Computed values

crystal  system  theory  remark  E<sub>ads</sub> of the molecule (negative = bound) [eV]
amorphous Al2O3 with 7.2 OH per nm²  Mo(CO)6 adsorbed on a full inhibitor layer of 1,3-dimethylimidazol-2-ylidene (bound by IMe → IMe*; 0.9 per nm²), 1.11 nm² cell  optB88-vdW//r²SCAN+rVV10  not checked against measurements; one patch of a glass that a learned potential made; the slab has a lower form  -1.00
amorphous HfO<sub>2</sub> surface with 6.7 OH groups per nm² on which MoF<sub>6</sub> has dissociated into adsorbed MoF<sub>5</sub> and F (one O atom moves from the surface to Mo as the product relaxes)  H2 adsorbed, 1.19 nm² cell  HSE06-D3(BJ)//r²SCAN+rVV10  not checked against measurements; one patch of a glass that a learned potential made; the precursor's own reaction is doubtful  -0.07
bare Mo(110) slab  MoCl5 adsorbed on a full inhibitor layer of HCOOH (bound by HCOOH → CHO2* + ½ H2; 7.2 per nm²), less one molecule per cell,, 1.54 nm² cell  rev-vdW-DF2//r²SCAN+rVV10  not checked against measurements  -2.10
bare Ru(0001)  pentakis(dimethylamido)tantalum adsorbed on a full inhibitor layer of aniline (bound by aniline → C6H6N* + ½ H2; 1.9 per nm²), 1.57 nm² cell  optB88-vdW//r²SCAN+rVV10  not checked against measurements  -1.23
clean TiN (100) facet  bis(ethylcyclopentadienyl)ruthenium adsorbed on a full inhibitor layer of pyridine (bound by pyridine → C5H4N* + ½ H2; 4.5 per nm²), less one molecule per cell,, 1.78 nm² cell  r²SCAN+rVV10  not checked against measurements; its electronic state is in doubt  -0.66
bare W(110) slab  tetraisopropoxohafnium adsorbed on a full inhibitor layer of acetylacetone (enol) (bound by Hacac → C5H7O2* + ½ H2; 2.7 per nm²), 1.48 nm² cell  optB88-vdW//r²SCAN+rVV10  not checked against measurements  -1.15
amorphous SiO<sub>2</sub> with 4.1 OH per 100 Å² of surface  RuO4 adsorbed, 1.45 nm² cell  rev-vdW-DF2//r²SCAN+rVV10  not checked against measurements; one patch of a glass that a learned potential made; the slab has a lower form  -0.49
a-Si<sub>3</sub>N<sub>4</sub> with 4.3 NH<sub>2</sub>/nm² and 4.3 NH/nm²  tricarbonyl(trimethylenemethane)ruthenium adsorbed on a full inhibitor layer of trichloro(propyl)silane (bound by Si(nPr)Cl3 + H* → SiC3H7Cl2* + HCl; 2.6 per nm²), less one molecule per cell,, 1.16 nm² cell  optB88-vdW//r²SCAN+rVV10  not checked against measurements; one patch of a glass that a learned potential made; the slab has a lower form  -0.66
Si(100)-2×1:H, with a single H on every dimer atom  RuO4 adsorbed, 1.18 nm² cell  r²SCAN+rVV10  not checked against measurements; a lower, reacted state exists; an electron probably moves on adsorption  -0.35
bare Cu(111) slab  bis(cyclopentadienyl)ruthenium adsorbed on a full inhibitor layer of butylphosphonic acid (bound by BuPO3H2 → PC4H10O3* + ½ H2; 5.4 per nm²), 1.48 nm² cell  optB88-vdW//r²SCAN+rVV10  not checked against measurements  -0.58